Simulation summary

vacuum-separated HfO2 (111) slab containing 10 cation layers and constructed from the monoclinic structure (space group P21/c), clean surface / one-shot HSE06 on r2SCAN+rVV10 orbitals and geometries (remark: not checked against measurements; the k-mesh can miss a band edge) / mean IE of the two faces 7.93 eV / E_vac − E_CBM averaged over both faces 2.33 eV / theoretical energy band gap (counting any surface states) 5.60 eV
Pbcn ZrO2 (110) slab in vacuum (4 cation layers), H2O adsorbed on both surfaces at 3 per 39 Å² each, indexed to lattice parameters 5.0, 5.6 and 5.2 Å / r2SCAN+rVV10 (remark: the same calculation in HSE06 missed its lab check; the Pbcn crystal isn't quite a minimum; it may have no barrier to the lower form; some molecules are loosely bound and turn easily; sensitive to the arrangement of H; only metastable; the k-mesh can miss a band edge) / E_vac − E_VBM(bulk) averaged over both surfaces 7.33 eV
vacuum-separated Hf0.5Zr0.5O2 (-101) slab containing 8 cation layers and constructed from the monoclinic structure (space group P21/c), clean (1×2) slab, Hf planes alternating with Zr planes / one-shot HSE06 on r2SCAN+rVV10 orbitals and geometries (remark: this method missed its lab check; the k-mesh can miss a band edge) / E_vac − E_VBM(bulk) averaged over both surfaces 7.43 eV